We ran GGA-PBEsol on In2O3 (space group C2/m) (+3% biaxial strain in the (001) plane, other dimensions held) and found that its strain energy is 20.22 meV atom⁻¹ and its average in-plane normal stress (+ tensile, − compressive) is 6.839 GPa. When Ga2AlMn3Sc6C3 (space group C2/m) (-2.4% strain along the [100] axis, no transverse cell relaxation) is calculated with MACE-MPA-0 (machine-learned potential), the strain energy is 4.619 meV atom⁻¹ and the uniaxial stress σ (positive in tension) is -4.151 GPa. When TlSe-type In0.5Ga0.5Te (space group I4/mcm) (+3% strain along the [100] axis, no transverse cell relaxation) is calculated with TM, the strain energy is 2.473 meV atom⁻¹ and the uniaxial stress σ (positive in tension) is 0.990 GPa. When CoMo5Ti2 (space group Pmmm) (+3% strain along the [100] axis, no transverse cell relaxation) is calculated with EAM (force field), the strain energy is 13.43 meV atom⁻¹ and the uniaxial stress σ (positive in tension) is 8.919 GPa. When ordered GeTe0.5Se0.5 (space group P4/mmm) (+1% strain along the [110] axis, no transverse cell relaxation) is calculated with LDA, the strain energy is 1.237 meV atom⁻¹ and the uniaxial stress σ (positive in tension) is 1.840 GPa. We ran bond-order (force field) on wurtzite ZnTe (space group P63mc) (-1.6% biaxial strain in the (10-10) plane) and found that its strain energy is 4.118 meV atom⁻¹ and its average in-plane normal stress (+ tensile, − compressive) is -1.521 GPa. We ran PET-MAD-S 1.6 (machine-learned potential) on ordered LuSc3Sb0.5As3.5 (space group Imm2) (+2% strain along the [010] axis, no transverse cell relaxation) and found that its strain energy is 4.650 meV atom⁻¹ and its uniaxial stress σ (positive in tension) is 3.353 GPa. We ran SevenNet-l3i5 (machine-learned potential) on Ni3Sn4 (space group C2/m) (-1.2% uniaxial strain along [100]) and found that its strain energy is 0.628 meV atom⁻¹ and its uniaxial stress σ (positive in tension) is -0.920 GPa. When ε-InAu3 (ε_biax = +2.25% in the (001) plane, all other strains zero) is calculated with GGA-PBEsol (remark: doubtful), the strain energy is 16.29 meV atom⁻¹. When B3 BeS ((001) biaxial strain, ε = +1%) is calculated with SevenNet-l3i5 (machine-learned potential), the strain energy is 1.207 meV atom⁻¹ and the average in-plane normal stress (+ tensile, − compressive) is 1.324 GPa. When PbNiH6 (space group R-3m) (ε_biax = +2.4% in the (10-10) plane, all other strains zero) is calculated with GGA-PBEsol, the strain energy is 3.172 meV atom⁻¹ and the average in-plane normal stress (+ tensile, − compressive) is 2.505 GPa. We ran PET-OMAD-S+D3(BJ) (machine-learned potential) on δ-GaSe (space group P63mc) (-2.4% uniaxial strain along [1-100]) and found that its strain energy is 3.708 meV atom⁻¹ and its uniaxial stress σ (positive in tension) is -2.191 GPa. We ran PET-MAD-S 1.6 (machine-learned potential) on ordered In0.8Al0.2P0.8Sb0.2 (space group Imm2) ((001) biaxial strain, ε = -1.5%) and found that its strain energy is 3.111 meV atom⁻¹ and its average in-plane normal stress (+ tensile, − compressive) is -1.280 GPa. When NiCo3Zr2 (space group R-3m) ((10-10) biaxial strain, ε = -0.75%) is calculated with EAM (force field), the strain energy is 1.269 meV atom⁻¹ and the average in-plane normal stress (+ tensile, − compressive) is -2.000 GPa. When PtZrS4 (space group P2/m) (+1% strain along the [001] axis, no transverse cell relaxation) is calculated with rVV10, the strain energy is 0.618 meV atom⁻¹ and the uniaxial stress σ (positive in tension) is 0.928 GPa. When In2Si2O7 (space group C2/m) (+1.6% strain along the [001] axis, no transverse cell relaxation) is calculated with r²SCAN, the strain energy is 1.989 meV atom⁻¹ and the uniaxial stress σ (positive in tension) is 3.817 GPa.